{"formula": "wurtzite GaN", "sg": "P63mc", "case": "Li on Ga's site next to interstitial H, charge 0, spin 1/2, about Cs symmetry, nucleus: Ga with 4 N at 1.94 to 1.95 Å, 3.53 Å from the atom with the most spin", "xc": "DD-PBE0 on HSE06 geometries", "remark": "the isotropic part lacks core polarization", "isotropic hf interaction constant a of ⁶⁹Ga [MHz]": -13.4, "⁶⁹Ga anisotropic hyperfine parameter b (A∥ = a + 2b) [MHz]": 0.47}
{"formula": "beta-Ga2O3", "sg": "C2/m, no. 12", "case": "Zn(Ga)–Cl(O) complex, charge +1, spin 1/2, on the Ga site with 4 O at a mean 1.84 Å and the O site with 3 Ga at a mean 1.91 Å, about C1 symmetry, nucleus: Ga with 6 O at 1.92 to 2.08 Å, 2.01 Å from the atom with the most spin", "xc": "HSE06 hybrid DFT", "remark": "the isotropic part lacks core polarization", "isotropic hf interaction constant a of ⁶⁹Ga [MHz]": -48.1, "⁶⁹Ga anisotropic hyperfine parameter b (A∥ = a + 2b) [MHz]": -0.15}
{"formula": "GaP", "case": "Ga(P), charge 0, spin 1, about C3v symmetry, nucleus: Ga with 4 P at 2.35 to 2.36 Å, 6.05 Å from the atom with the most spin, mean of 3 alike", "xc": "HSE06 hybrid DFT", "remark": "the ground state is unsure; the isotropic part lacks core polarization", "isotropic hf interaction constant a of ⁶⁹Ga [MHz]": 11.4, "⁶⁹Ga anisotropic hyperfine parameter b (A∥ = a + 2b) [MHz]": 1.75}
{"formula": "GaAs", "case": "Ta(Ga), charge +1, spin 1/2, about D2d symmetry, nucleus: Ga with 4 As at 2.45 Å, 8.02 Å from the atom with the most spin, mean of 8 alike", "xc": "HSE06 hybrid DFT", "remark": "the isotropic part lacks core polarization", "isotropic hf interaction constant a of ⁶⁹Ga [MHz]": 4.19, "⁶⁹Ga anisotropic hyperfine parameter b (A∥ = a + 2b) [MHz]": 0.21}
{"formula": "MgO", "case": "V(Mg)–Ga(Mg) complex, charge +2, spin 3/2, about C2v symmetry, nucleus: Ga with 6 O at 1.97 to 2.10 Å, part of the defect, 3.58 Å from the atom with the most spin", "xc": "HSE06 hybrid DFT", "remark": "the isotropic part lacks core polarization", "isotropic hf interaction constant a of ⁶⁹Ga [MHz]": -1.79, "⁶⁹Ga anisotropic hyperfine parameter b (A∥ = a + 2b) [MHz]": 0.18}